DFT results

## AuPt₂Bi₂Te₄ [P3̄m1, trigonal]
r²SCAN+D4 results
exfoliation energy: 32.9 meV/Å²
exfoliation energy per unit area without the van der Waals term: 13.0 meV/Å²

## Zn₇Mg₄O₁₁ [Cc, monoclinic]
HSE06 results
theoretical minimum direct band gap: 3.43 eV